{"compound": "Si-doped t-HfO2 (P42/nmc) at 12.5% of cation sites, with dopants filling successive neighbouring cation planes perpendicular to the polar-phase c axis", "system": "fully relaxed Hf28Si4O64 supercell", "method": "PBEsol", "remark": "the same calculation in r2SCAN+rVV10 missed its lab check; the tetragonal cell is distorted, and is tetragonal only on average", "energy relative to the antipolar Pbca phase [meV per formula unit]": -116.8}
{"compound": "Ge-doped t-ZrO2 (P42/nmc) at 12.5% of cation sites, with dopants filling successive neighbouring cation planes perpendicular to the polar-phase c axis", "system": "fully relaxed Zr28Ge4O64 supercell", "method": "HSE06 on r²SCAN+rVV10 geometries", "remark": "the same calculation in r2SCAN+rVV10 missed its lab check", "energy relative to the antipolar Pbca phase [meV per formula unit]": -130.0}
{"compound": "t-phase ZrO2 (space group P42/nmc) with 9.38 cation% Si", "system": "unstressed, disorder represented by a single Zr29Si3O64 quasirandom cell", "method": "r²SCAN+rVV10", "remark": "this method missed its lab check", "energy relative to the antipolar Pbca phase [meV per formula unit]": -115.6}